First-principles data

| Compound | Theory | Specific interface energy γi [J/m²] |
|---|---|---|
| RhGa on top of 6H-SiC(0001) | r2SCAN | 1.52 |
| Ru2Si on top of Si(111), with interfacial Ir | r2SCAN | -0.13 |